Relaxed structures from a DFT study of As on Te's site next to As on Te's site in CdTe (F-43m)

They can include metastable forms, forms that only their symmetry keeps from distorting, and reference structures, such as a clean host or a free molecule. Many lattices were held, and may come from another functional. Learned potentials proposed many of the starting structures, and made any amorphous part.

A supercell with the defect (2 As, 108 Cd and 106 Te atoms, charge +2), relaxed in r2SCAN:
216
Lattice="0 0 19.6721 0 19.6724 0 -19.6724 0 0" pbc="T T T"
Cd -6.551 0.009 0.007
Cd -0.011 0.045 -0.001
Cd -16.418 3.278 0.003
Cd -0.055 6.57 0.002
Cd -16.381 16.438 0.012
Cd -3.294 16.424 0.04
Cd -3.279 3.396 0.09
Cd -3.281 9.783 0.231
Te -5.321 8.135 1.316
Te -8.342 11.542 1.506
Te -11.491 1.584 1.647
Te -4.918 1.671 1.644
Te -8.283 4.841 1.623
Te -14.746 4.893 1.635
Te -17.957 8.157 1.611
Te -11.492 8.175 1.611
Te -14.715 11.488 1.632
Te -4.868 14.689 1.638
Te -11.49 14.796 1.633
Te -1.645 18.063 1.642
Te -18.095 1.704 1.667
Te -18.006 14.776 1.709
Te -8.159 18.011 1.652
Te -14.781 18.068 1.662
Te -1.767 5.156 1.783
As -2.114 10.756 2.434
Cd -6.899 9.707 3.022
Cd -19.34 10.136 2.976
Cd -3.716 6.836 3.169
Cd -16.456 0.03 3.276
Cd -3.305 0.017 3.276
Cd -13.121 3.237 3.273
Cd -6.568 3.299 3.272
Cd -0.124 3.351 3.25
Cd -9.908 6.494 3.254
Cd -16.301 6.568 3.294
Cd -13.08 9.834 3.258
Cd -3.254 13.019 3.26
Cd -16.296 13.122 3.3
Cd -9.893 13.125 3.263
Cd -13.112 16.439 3.276
Cd -6.5 16.364 3.259
Cd -0.061 16.42 3.295
Cd -9.802 19.661 3.28
As -3.072 9.406 4.245
Te -5.076 11.178 4.695
Te -14.746 1.592 4.915
Te -8.182 1.649 4.92
Te -1.645 1.643 4.912
Te -17.99 4.887 4.87
Te -11.504 4.872 4.93
Te -4.926 4.976 4.911
Te -8.289 8.138 4.902
Te -14.693 8.192 4.93
Te -11.489 11.484 4.923
Te -8.128 14.67 4.886
Te -1.671 14.713 4.899
Te -14.727 14.791 4.936
Te -18.056 18.027 4.918
Te -11.427 18.011 4.924
Te -4.917 18.031 4.915
Te -17.957 11.504 4.963
Cd -3.293 3.275 6.509
Cd -6.577 6.586 6.547
Cd -9.89 9.801 6.536
Cd -19.613 13.203 6.536
Cd -9.781 16.346 6.534
Cd -3.267 16.407 6.533
Cd -6.556 0.004 6.557
Cd -0.005 0.004 6.561
Cd -16.357 3.225 6.552
Cd -9.815 3.283 6.567
Cd -13.097 6.519 6.59
Cd -16.295 9.829 6.558
Cd -13.107 13.132 6.575
Cd -16.377 16.433 6.562
Cd -13.071 19.654 6.558
Cd -6.675 13.133 6.746
Cd -2.993 9.925 6.819
Cd -19.255 6.155 6.966
Te -4.843 8.235 8.136
Te -18.04 1.64 8.198
Te -11.458 1.639 8.195
Te -4.916 1.661 8.18
Te -14.773 4.903 8.204
Te -8.186 4.946 8.201
Te -1.688 4.897 8.232
Te -11.489 8.183 8.222
Te -17.996 8.26 8.235
Te -8.231 11.38 8.235
Te -14.736 11.49 8.222
Te -11.442 14.749 8.195
Te -4.876 14.725 8.187
Te -18.004 14.797 8.213
Te -14.734 18.047 8.202
Te -8.177 18.01 8.18
Te -1.647 18.033 8.19
Te -1.491 11.62 8.338
Cd -16.387 0.004 9.839
Cd -3.292 0.008 9.822
Cd -13.114 3.26 9.833
Cd -6.559 3.289 9.831
Cd -16.379 13.139 9.848
Cd -19.668 16.424 9.844
Cd -13.093 16.397 9.827
Cd -6.549 16.376 9.827
Cd -9.825 19.654 9.819
Cd -0.011 3.239 9.872
Cd -16.367 6.55 9.875
Cd -9.835 6.556 9.858
Cd -3.299 6.6 9.876
Cd -13.106 9.837 9.862
Cd -6.498 9.807 9.854
Cd -9.841 13.102 9.857
Cd -3.288 13.161 9.942
Cd -19.64 9.838 9.958
Te -14.758 1.64 11.48
Te -8.189 1.629 11.451
Te -1.661 1.629 11.49
Te -18.046 4.915 11.474
Te -11.481 4.905 11.469
Te -4.916 4.925 11.475
Te -14.762 8.207 11.49
Te -8.167 8.19 11.474
Te -1.636 8.194 11.512
Te -17.999 11.508 11.517
Te -11.462 11.467 11.496
Te -4.914 11.474 11.503
Te -8.184 14.742 11.469
Te -14.739 14.772 11.476
Te -1.621 14.802 11.516
Te -18.029 18.048 11.485
Te -11.466 18.033 11.469
Te -4.91 18.016 11.456
Cd -19.667 0.013 13.123
Cd -9.843 3.25 13.092
Cd -16.405 3.268 13.117
Cd -3.278 3.296 13.131
Cd -19.669 6.533 13.145
Cd -13.138 6.528 13.1
Cd -6.56 6.545 13.136
Cd -16.4 9.827 13.146
Cd -9.794 9.839 13.123
Cd -3.283 9.836 13.147
Cd -19.66 13.145 13.136
Cd -13.1 13.131 13.107
Cd -6.564 13.125 13.14
Cd -16.384 16.405 13.116
Cd -9.83 16.392 13.101
Cd -13.116 19.664 13.107
Cd -6.559 19.654 13.086
Cd -3.284 16.425 13.151
Te -11.483 1.629 14.747
Te -4.912 1.612 14.725
Te -8.205 4.885 14.733
Te -11.502 8.199 14.692
Te -14.749 11.485 14.735
Te -11.471 14.765 14.75
Te -8.192 18.029 14.738
Te -18.05 1.653 14.772
Te -14.78 4.914 14.756
Te -1.655 4.933 14.784
Te -18.05 8.197 14.776
Te -4.924 8.199 14.769
Te -8.168 11.472 14.783
Te -1.633 11.49 14.752
Te -18.029 14.778 14.777
Te -4.91 14.756 14.772
Te -14.759 18.042 14.76
Te -1.658 18.086 14.776
Cd -6.573 3.218 16.349
Cd -9.913 6.515 16.302
Cd -16.407 0.002 16.394
Cd -3.281 0.052 16.445
Cd -13.143 3.256 16.378
Cd -0.018 3.286 16.414
Cd -16.421 6.539 16.404
Cd -3.292 6.585 16.426
Cd -13.116 9.83 16.35
Cd -6.52 9.845 16.443
Cd -0.058 9.813 16.388
Cd -16.365 13.119 16.368
Cd -9.827 13.129 16.38
Cd -3.314 13.067 16.392
Cd -13.118 16.398 16.386
Cd -6.558 16.41 16.391
Cd -0.009 16.449 16.37
Cd -9.847 19.653 16.375
Te -8.31 8.196 17.912
Te -14.78 1.639 18.041
Te -8.203 1.607 18.02
Te -11.491 4.886 18.007
Te -4.932 4.864 17.977
Te -14.733 8.176 17.998
Te -17.996 11.416 18.013
Te -11.521 11.503 17.979
Te -14.777 14.775 18.037
Te -8.189 14.765 18.025
Te -1.685 14.79 18.002
Te -11.48 18.026 18.032
Te -4.913 18.037 18.044
Te -1.671 1.714 18.099
Te -18.068 4.933 18.066
Te -1.685 8.246 18.092
Te -4.841 11.43 18.117
Te -18.053 18.051 18.054
Cd -19.278 13.508 19.281
Cd -6.824 6.351 19.424
Cd -9.895 3.203 19.641
Cd -13.117 6.523 19.648
Cd -9.924 9.813 19.582
Cd -6.542 13.111 19.627
Cd -13.102 13.153 19.649
Cd -16.295 9.816 19.669
Cd -9.818 16.409 19.667
Cd -13.135 19.659 19.655

A supercell with the defect (1 As, 108 Cd and 107 Te atoms, charge -1), relaxed in r2SCAN:
216
Lattice="0 0 19.6721 0 19.6724 0 -19.6724 0 0" pbc="T T T"
Cd -3.281 3.244 -0.002
Cd -16.415 3.258 0.013
Cd -9.832 3.274 0.001
Cd -0.007 6.547 0.006
Cd -13.119 6.554 0.002
Cd -6.553 6.553 0.001
Cd -16.398 9.841 0.001
Cd -9.833 9.84 0.002
Cd -3.273 9.847 0.006
Cd -13.12 13.12 0.001
Cd -6.537 13.136 0.012
Cd -9.826 16.4 0.006
Cd -13.126 19.666 0.006
Cd -3.132 16.54 0.146
Cd -0.147 19.526 0.146
Te -18.058 1.615 1.619
Te -11.475 1.636 1.64
Te -14.76 4.913 1.636
Te -8.191 4.912 1.643
Te -1.639 4.903 1.64
Te -18.036 8.197 1.639
Te -11.475 8.197 1.639
Te -4.915 8.197 1.639
Te -14.759 11.481 1.642
Te -8.192 11.481 1.636
Te -1.64 11.491 1.639
Te -11.476 14.758 1.639
Te -4.894 14.779 1.618
Te -14.77 18.033 1.639
Te -8.181 18.033 1.64
As -1.64 18.033 1.639
Te -4.893 1.615 1.661
Te -18.058 14.779 1.66
Cd -0.147 16.54 3.133
Cd -3.132 19.526 3.132
Cd -16.43 0.003 3.281
Cd 0.002 3.244 3.281
Cd -13.12 3.274 3.277
Cd -6.536 3.258 3.266
Cd -3.273 6.547 3.272
Cd -16.399 6.553 3.277
Cd -9.833 6.554 3.275
Cd -13.119 9.84 3.275
Cd -6.553 9.841 3.277
Cd -0.007 9.848 3.272
Cd -16.415 13.136 3.265
Cd -9.832 13.12 3.277
Cd -3.282 13.15 3.281
Cd -13.126 16.401 3.272
Cd -6.523 16.392 3.281
Cd -9.826 19.666 3.272
Te -14.759 1.636 4.914
Te -8.193 1.638 4.917
Te -1.66 1.615 4.894
Te -18.036 4.914 4.914
Te -11.476 4.917 4.916
Te -4.917 4.915 4.917
Te -14.756 8.197 4.916
Te -8.195 8.197 4.916
Te -1.639 8.197 4.915
Te -18.034 11.479 4.916
Te -11.475 11.477 4.916
Te -4.915 11.48 4.914
Te -14.758 14.756 4.916
Te -8.192 14.758 4.914
Te -1.619 14.779 4.894
Te -18.058 18.012 4.894
Te -11.476 18.033 4.914
Te -4.894 18.054 4.894
Cd -19.67 0.003 6.523
Cd -3.266 3.258 6.537
Cd -0.013 13.136 6.536
Cd -16.415 16.407 6.536
Cd -3.281 16.391 6.522
Cd -6.537 19.66 6.536
Cd -13.12 -0.001 6.552
Cd -16.397 3.276 6.554
Cd -9.833 3.274 6.552
Cd -13.116 6.556 6.554
Cd -6.553 6.554 6.552
Cd -0.002 6.553 6.552
Cd -16.399 9.84 6.552
Cd -9.835 9.838 6.554
Cd -3.278 9.841 6.552
Cd -13.119 13.12 6.552
Cd -6.554 13.119 6.554
Cd -9.832 16.395 6.552
Te -18.036 1.636 8.193
Te -11.476 1.638 8.195
Te -4.917 1.638 8.194
Te -14.755 4.918 8.196
Te -8.196 4.917 8.196
Te -1.642 4.913 8.192
Te -18.034 8.197 8.195
Te -11.475 8.197 8.196
Te -4.917 8.197 8.195
Te -14.755 11.476 8.195
Te -8.197 11.476 8.196
Te -1.637 11.481 8.191
Te -18.034 14.756 8.193
Te -11.475 14.756 8.195
Te -4.915 14.758 8.192
Te -14.759 18.03 8.191
Te -8.192 18.036 8.191
Te -1.64 18.033 8.181
Cd -16.398 -0.001 9.831
Cd -13.116 3.276 9.835
Cd -6.553 3.274 9.832
Cd -0.002 3.275 9.831
Cd -16.397 6.557 9.835
Cd -9.835 6.556 9.834
Cd -3.276 6.554 9.832
Cd -13.117 9.838 9.834
Cd -6.555 9.838 9.835
Cd -0.003 9.84 9.832
Cd -16.398 13.12 9.832
Cd -9.836 13.118 9.835
Cd -3.278 13.12 9.831
Cd -13.119 16.397 9.832
Cd -6.553 16.395 9.831
Cd -0.007 16.4 9.825
Cd -9.833 19.67 9.832
Cd -3.273 19.666 9.825
Te -14.756 1.638 11.475
Te -8.195 1.638 11.476
Te -1.639 1.636 11.475
Te -18.034 4.917 11.475
Te -11.475 4.917 11.476
Te -4.916 4.917 11.476
Te -14.755 8.197 11.475
Te -8.196 8.197 11.476
Te -1.639 8.197 11.476
Te -18.034 11.477 11.476
Te -11.476 11.476 11.475
Te -4.917 11.477 11.475
Te -14.756 14.756 11.476
Te -8.195 14.756 11.475
Te -1.639 14.757 11.475
Te -18.036 18.033 11.475
Te -11.475 18.033 11.476
Te -4.915 18.033 11.475
Cd -6.553 -0.001 13.119
Cd -16.399 3.274 13.118
Cd -9.835 3.276 13.116
Cd -3.277 3.274 13.119
Cd -13.117 6.556 13.116
Cd -6.555 6.556 13.116
Cd -0.003 6.554 13.118
Cd -16.396 9.838 13.116
Cd -9.835 9.838 13.116
Cd -3.276 9.84 13.118
Cd -13.116 13.118 13.116
Cd -6.553 13.12 13.118
Cd -0.001 13.12 13.119
Cd -16.399 16.395 13.119
Cd -9.833 16.397 13.118
Cd -3.273 16.4 13.125
Cd -13.119 19.67 13.118
Cd -0.007 19.666 13.125
Te -18.034 1.638 14.757
Te -11.475 1.637 14.756
Te -4.915 1.636 14.759
Te -14.755 4.917 14.755
Te -8.196 4.917 14.755
Te -1.636 4.913 14.759
Te -18.034 8.197 14.756
Te -11.475 8.197 14.755
Te -4.917 8.196 14.756
Te -14.755 11.476 14.755
Te -8.196 11.476 14.755
Te -1.642 11.481 14.759
Te -18.036 14.758 14.759
Te -11.476 14.756 14.756
Te -4.917 14.756 14.757
Te -14.76 18.036 14.759
Te -8.191 18.03 14.759
Te -1.64 18.033 14.768
Cd -9.831 -0.001 16.398
Cd -3.281 0.002 16.428
Cd -13.119 3.274 16.398
Cd -6.554 3.276 16.397
Cd -0.014 3.258 16.414
Cd -16.399 6.554 16.398
Cd -9.835 6.556 16.396
Cd -3.278 6.553 16.398
Cd -13.116 9.838 16.396
Cd -6.553 9.84 16.398
Cd -0.002 9.841 16.398
Cd -16.397 13.119 16.397
Cd -9.833 13.12 16.398
Cd -3.267 13.136 16.414
Cd -13.12 16.396 16.398
Cd -6.536 16.406 16.414
Cd 0.002 16.392 16.427
Cd -16.415 19.66 16.414
Te -14.758 1.638 18.034
Te -8.192 1.635 18.037
Te -18.034 4.915 18.034
Te -11.475 4.916 18.034
Te -4.914 4.913 18.037
Te -14.756 8.197 18.034
Te -8.195 8.196 18.034
Te -1.639 8.197 18.036
Te -18.036 11.48 18.036
Te -11.476 11.477 18.034
Te -4.917 11.479 18.034
Te -14.759 14.758 18.036
Te -8.193 14.756 18.034
Te -11.475 18.033 18.036
Te -1.619 1.615 18.057
Te -1.66 14.779 18.057
Te -4.893 18.012 18.057
Te -18.058 18.054 18.057
Cd -6.522 0.002 19.67
Cd -19.67 13.15 19.669
Cd -16.429 16.392 19.669
